compound, space group, case, theory, result
Rh3Bi2, C2/m, -, r2SCAN+rVV10, density 11.93 g/cm³; energy above competing phases 461 meV/atom; cohesive energy 4.17 eV/atom; states at Fermi level 0.80 per eV per atom
Mg2CrWO6, P1, -, r2SCAN+U, density 6.10 g/cm³; energy above competing phases 82 meV/atom
HgCd2ZnO4, Pmn2_1, -, DFT-r2SCAN, density 7.52 g/cm³; energy above competing phases 94 meV/atom; cohesive energy 2.99 eV/atom
Ta4Zn2C3, P-3m1, -, DFT-r2SCAN, density 12.53 g/cm³; energy above competing phases 75 meV/atom; cohesive energy 6.88 eV/atom; states at Fermi level 0.21 per eV per atom
LiNi3Sn2, Pnnm, -, DFT-r2SCAN, density 8.23 g/cm³; energy above competing phases 42 meV/atom; cohesive energy 3.88 eV/atom; states at Fermi level 0.31 per eV per atom
ScTaW2C4, Pnnm, -, DFT-r2SCAN, density 12.28 g/cm³; energy above competing phases 34 meV/atom; cohesive energy 7.77 eV/atom; states at Fermi level 0.10 per eV per atom
CuScS2, P3m1, -, DFT-r2SCAN, density 3.96 g/cm³; energy above competing phases -30 meV/atom; cohesive energy 4.95 eV/atom
BaZnGeO, P4/nmm, -, r2SCAN+rVV10, density 6.13 g/cm³; energy above competing phases 170 meV/atom; cohesive energy 4.04 eV/atom; states at Fermi level 0.17 per eV per atom
Sc13Zr2N16, I4/mmm, -, DFT-r2SCAN, density 4.49 g/cm³; energy above competing phases 92 meV/atom; cohesive energy 6.55 eV/atom; states at Fermi level 0.15 per eV per atom
PdInSb, Aem2, -, DFT-r2SCAN, density 8.70 g/cm³; energy above competing phases 53 meV/atom; cohesive energy 3.40 eV/atom; states at Fermi level 0.34 per eV per atom
W31N48, P-31m, -, BEEF-vdW, density 11.99 g/cm³; energy above competing phases 78 meV/atom; states at Fermi level 0.26 per eV per atom
Ba2Sr4NiCoFeMo3O18, P3, -, DFT-r2SCAN, density 6.09 g/cm³; energy above competing phases 16 meV/atom; cohesive energy 5.65 eV/atom; states at Fermi level 0.12 per eV per atom
Sc2ZrTe4, Cmmm, -, r2SCAN+rVV10, density 5.92 g/cm³; energy above competing phases 56 meV/atom; cohesive energy 4.77 eV/atom; states at Fermi level 0.61 per eV per atom
Cs2Zr9C9, P4/nmm, no spin, r2SCAN+rVV10, density 4.57 g/cm³; cohesive energy 7.06 eV/atom; states at Fermi level 0.186 per eV per atom
Ca6Bi2S3, C2/m, -, r2SCAN+rVV10, density 3.80 g/cm³; energy above competing phases 176 meV/atom; cohesive energy 4.17 eV/atom; states at Fermi level 0.05 per eV per atom
Nd(HF)(BF4)2F, P2_1/m, -, DFT-r2SCAN, density 3.52 g/cm³; energy above competing phases -9 meV/atom
LuHfTiRu3, P3m1, -, DFT-r2SCAN, density 11.86 g/cm³; energy above competing phases 53 meV/atom; cohesive energy 6.40 eV/atom; states at Fermi level 0.26 per eV per atom
PaW2, Fd-3m, -, DFT-r2SCAN, density 16.87 g/cm³; energy above competing phases 198 meV/atom; cohesive energy 7.24 eV/atom; states at Fermi level 1.51 per eV per atom
CsThRu4Si2P2, P4/mmm, -, r2SCAN+rVV10, density 7.35 g/cm³; cohesive energy 5.93 eV/atom; states at Fermi level 0.296 per eV per atom
Y7In3O2, I4/mmm, -, DFT-r2SCAN, density 5.82 g/cm³; energy above competing phases 41 meV/atom; cohesive energy 4.88 eV/atom; states at Fermi level 0.45 per eV per atom
YAl4N5, R3m, -, DFT-r2SCAN, density 3.86 g/cm³; energy above competing phases 178 meV/atom; cohesive energy 5.76 eV/atom
Cs2Ti9Pb5Bi6, R3m, -, r2SCAN+rVV10, density 8.35 g/cm³; energy above competing phases 15 meV/atom; cohesive energy 3.77 eV/atom; states at Fermi level 0.54 per eV per atom
MgZn3Po4, P-43m, -, r2SCAN+rVV10, density 6.77 g/cm³; energy above competing phases 17 meV/atom; cohesive energy 2.45 eV/atom
FeTi15O32, I-4m2, -, r2SCAN+U, density 3.89 g/cm³; energy above competing phases 23 meV/atom